Calculated properties

Mn substituting for Rh in RhIrAl4 in P4/mmm (1 in 4) was studied in MACE-MPA-0 (machine-learned potential), where its substitutional energy equals 1.58 eV.

Within HSE06, vanadium on the Ge site in α-quartz germanium(IV) oxide in P3₁21 (1 in every 9 substituted) is found to have a substitutional energy of -2.29 eV.

Within PBEsol, O on the N site (O_{N}) (next to 4 Ge) in rhombohedral Ge₅HfN₈ in R3̄m (1 in every 16 substituted) is found to have a substitutional energy of -1.54 eV.

Re on the U site (Re_{U}) in tetragonal SbTeU in P4/nmm (1 in every 8 substituted) was studied in PET-OMat-S (machine-learned potential), where its substitutional energy equals 3.92 eV.

Within PBEsol, Sr on the Ca site (Sr_{Ca}) in tetragonal C₂CaCoFe in I4̄m2 (1 in every 5 substituted) is found to have a substitutional energy of 0.29 eV.

Within PET-OMAD-S (machine-learned potential), Si on the C site (Si_{C}) (site 4 of 4) in monoclinic ordered Ta₀.₈₇₅Nb₀.₁₂₅C in P2/m (1 in every 16 substituted) is found to have a substitutional energy of 3.19 eV.

Within LDA, Hg substituting for Na in NaAgF2 in R-3m (1 in 7) (remark: doubtful: it includes the strain energy of another functional's geometry) is found to have a substitutional energy of 4.59 eV.

Sc on the Cu site (Sc_{Cu}) in chalcopyrite-type CuN₂P (1 in every 8 substituted) was studied in PBEsol (remark: doubtful), where its substitutional energy equals 0.04 eV.

Ge on the B site (Ge_{B}) in rhombohedral B₂Ga₂O₇Sr in R32 (1 in every 8 substituted) was studied in HSE06, where its substitutional energy equals 3.99 eV.

Within PBEsol, W substituting for Zn in chalcopyrite ZnGeAs2 in I-42d (1 in 8) is found to have a substitutional energy of 2.99 eV.

Within r2SCAN+rVV10, Si on the Sn site (Si_{Sn}) (3-fold site) in monoclinic Sn₃O₄ (tritin tetraoxide) in P2₁/c (1 in every 12 substituted) is found to have a substitutional energy of -0.58 eV.

Within r2SCAN, O on the N site (O_{N}) (site 1 of 3) in monoclinic In₂N₆Sc₃Y in C2 (1 in every 18 substituted) is found to have a substitutional energy of -2.23 eV.

Pb on the Al site (Pb_{Al}) (site 2 of 2) in orthorhombic ordered AlP₀.₅Sb₀.₅ in Pmc2₁ (1 in every 16 substituted) was studied in LDA (remark: doubtful: it includes the strain energy of another functional's geometry), where its substitutional energy equals 1.57 eV.

Within r2SCAN+rVV10, Ni on the Fe site (Ni_{Fe}) in tetragonal Al₂FeRh₃ in P4/mmm (1 in every 4 substituted) is found to have a substitutional energy of 0.34 eV.

Within PET-MAD-S 1.6 (machine-learned potential), K on the Ba site (K_{Ba}) in monoclinic AsBa₂Pt₈ in Cm (1 in every 6 substituted) is found to have a substitutional energy of 2.30 eV.

Pt on the S site (Pt_{S}) (site 2 of 3) in triclinic C₃Cu₂S₃ in P1̄ (1 in every 12 substituted) was studied in PBEsol, where its substitutional energy equals 2.02 eV.

Within r2SCAN+rVV10, Cr on the Pt site (Cr_{Pt}) in monoclinic CuO₆PtSr₃ in C2/c (1 in every 4 substituted) (remark: not the ground state; doubtful: it includes the strain energy of another functional's geometry) is found to have a substitutional energy of -4.09 eV.

Within r2SCAN+rVV10, Ru on the As site (Ru_{As}) (6-fold site) in monoclinic As₂Se₃ (diarsenic triselenide) in C2/m (1 in every 12 substituted) is found to have a substitutional energy of -0.38 eV.

Sn substituting for Ti (5-fold site) in Ti4N3 in Cmmm (1 in 16) was studied in r2SCAN, where its substitutional energy equals 6.07 eV.

Sn substituting for Ga (site 1 of 3) in InGa3Te4 in P63mc (1 in 18) was studied in PET-OMAD-S+D3(BJ) (machine-learned potential), where its substitutional energy equals 0.82 eV.

Within HSE06, Hg on the Cd site (Hg_{Cd}) (site 4 of 4) in orthorhombic Cd₄S₄SeZn in Imm2 (1 in every 12 substituted) is found to have a substitutional energy of 1.08 eV.

Within r2SCAN, Sn on the Sb site (Sn_{Sb}) (site 2 of 4) in trigonal Bi₂Sb₄Te₉ in P3m1 (1 in every 12 substituted) (remark: doubtful: it includes the strain energy of another functional's geometry) is found to have a substitutional energy of -0.07 eV.

Within vdW-DF3-opt1, Ir on the Ge site (Ir_{Ge}) (10-fold site) in orthorhombic Ge₃Nb₅ in Fmmm (1 in every 12 substituted) (remark: doubtful: it includes the strain energy of another functional's geometry) is found to have a substitutional energy of 0.70 eV.

Bi on the S site (Bi_{S}) in β-mercury(II) sulfide in F4̄3m (1 in every 16 substituted) was studied in HSE06, where its substitutional energy equals 2.26 eV.

Within HSE06, Cu on the Ni site (Cu_{Ni}) in tetragonal NiV₇ in I4/mmm (1 in every 4 substituted) (remark: doubtful: it includes the strain energy of another functional's geometry) is found to have a substitutional energy of 0.89 eV.

Within r2SCAN+rVV10, Zn on the Al site (Zn_{Al}) (next to 10 Al) in triclinic Al₁₁LaMn in P1̄ (1 in every 22 substituted) is found to have a substitutional energy of -0.13 eV.

Nb on the Ta site (Nb_{Ta}) in tetragonal C₂SiTa in P4̄m2 (1 in every 8 substituted) was studied in LAK (remark: doubtful: it includes the strain energy of another functional's geometry), where its substitutional energy equals 0.36 eV.

Within PET-MAD-S 1.6 (machine-learned potential), Hf on the Ta site (Hf_{Ta}) (site 2 of 2) in orthorhombic Si₈Ta₂TiZr in Pmm2 (1 in every 8 substituted) is found to have a substitutional energy of -0.65 eV.

Pd on the Co site (Pd_{Co}) in cubic AsCoNi in F4̄3m (1 in every 8 substituted) was studied in r2SCAN+rVV10, where its substitutional energy equals -0.06 eV.

Within MACE-MPA-0 (machine-learned potential), Ti on the Sc site (Ti_{Sc}) in orthorhombic ordered Sc₀.₅In₀.₅N in Pmc2₁ (1 in every 8 substituted) is found to have a substitutional energy of 0.41 eV.

Within PBEsol, Cu on the Ni site (Cu_{Ni}) in tetragonal NiRh₂Ti in P4/mmm (1 in every 8 substituted) is found to have a substitutional energy of 0.29 eV.

In on the Mo site (In_{Mo}) (site 2 of 2) in trigonal Mo₂S₈WZr in P3m1 (1 in every 8 substituted) was studied in PET-OMat-S (machine-learned potential) (remark: doubtful: it includes the strain energy of another functional's geometry), where its substitutional energy equals 4.33 eV.